compound & symmetry & system & method & theoretical band gap of the bands used, negative for an overlap [eV] \\
\hline
PbSn₂GeTe₄ & Cm, #8 & temperature: 600, doping: 19 & r²SCAN's bands with HSE06's correction to the gap (without spin-orbit coupling) & 0.64 \\